DFT results

MoSn2S2Se4 (P-3m1, #164)
functional: r2SCAN+rVV10
mean distance from the Mo site to its 6 nearest neighbours: 2.497 Å

Mo2PtS6 (C2/m)
functional: rVV10
mean distance from the Mo site to its 6 nearest neighbours: 2.477 Å

TiMo2S5Se (Cm, #8)
functional: r2SCAN+rVV10
mean distance from the Mo site to its 6 nearest neighbours: 2.456 Å

molybdenum tetraphosphide (C2/m, #12)
functional: r2SCAN
mean distance from the Mo site to its 6 nearest neighbours: 2.430 Å